Computed values

Q: What does PBEsol give for tetragonal NiSr2O2Cl2 (#139) (alternating spin-up and spin-down (001) planes)?
A: The average volume per atom is 17.0 A^3/atom.

Task: estimate the r2SCAN result for rhombohedral GaLiPdBa (#160).
Answer: B_0 42 GPa

Q: What does HSE06 give for tetragonal BeZn3N2O (#123)?
A: The B_0 is 155 GPa.

Q: What does PBEsol+SOC give for tetragonal AlCuCoRu (#99) (+4.5% shear deformation between [001] and [110])?
A: The electronic DOS in a window of about ±0.2 eV centered on the Fermi energy is 1.181 states/eV per atom, the largest single-site spin moment (m_max) is 1.018 Bohr magnetons and the maximum magnitude of the site-projected orbital moment is 0.066 Bohr magnetons.